First-principles data

formula  symmetry  system  functional  remark  result
rhombohedral Si (elemental silicon)  R-3m  neutral vacancy (v_{Si}), (111)-oriented, in-plane biaxial strain of +1%, supercell size 32 atoms  HSE06  -  calculated gap between the highest occupied and lowest unoccupied levels 0.000 eV
triclinic Al7P3Sb2As2  P1  -  PBE  -  volume 23.9 Å³/atom
Mo4SeTe7  P3m1  -  HSE06  -  calculated max. energy gap near E_F 0.885 eV; calculated gap between the highest occupied and lowest unoccupied levels 0.885 eV
orthorhombic ordered Sr1.5Ca1.5Hg2  Amm2  -  PBEsol  -  length of lattice vector a 4.386 Å; lattice parameter b 12.14 Å; unit-cell parameter c 12.12 Å; D_calc 6.104 g/cm3; avg. NN distance r_NN 3.260 Å; average distance between Sr and its 6 nearest neighbours 3.370 Å
hexagonal Ta2WN3  P-62m  (10-10) surface, d_slab = 4.5 Å  PBEsol  -  work function φ 4.51 eV
tetragonal YTiSi  P4/nmm  (100) surface, d_slab = 4.0 Å  PBE  -  γ_surf 1.48 J/m²
trigonal Cd2HgS3  P3m1  neutral Cd vacancy defect (v_{Cd}) (site 1 of 4), calculated in a cell of 36 atoms  rSCAN  doubtful: the moment doesn't fit the electron count, so bands are partly filled on this k-mesh  calculated max. energy gap near E_F 0.727 eV; calculated gap between the highest occupied and lowest unoccupied levels 0.000 eV
beta-MgPd3  Pm-3m  -  PBEsol  -  volume 14.9 Å³/atom